DFT results

[r2SCAN+SOC] CaGa3Ru2 [Cmcm, No. 63], (110) surface plane, 12.1 Å thick (remark: doubtful: it includes the strain energy of another functional's geometry): E_surf = 1.42 J/m^2